- TiNb7 in P4/mmm, no. 123: SevenNet-l3i5 (machine-learned potential) lowest optical-branch frequency at the BZ center (negative for an imaginary mode) 105.7 1/cm
- La2TiZnTa2O2 in P-4m2, no. 115: HSE06 lowest optical-branch frequency at the BZ center (negative for an imaginary mode) 23.33 1/cm
- ScMnPt2 in P4/mmm, no. 123: SevenNet-0 (machine-learned potential) lowest optical-branch frequency at the BZ center (negative for an imaginary mode) 67.62 1/cm
- Ge6S2SeTe3 in Pmmm, no. 47: PET-OMAD-S (machine-learned potential) lowest optical-branch frequency at the BZ center (negative for an imaginary mode) -147.2 1/cm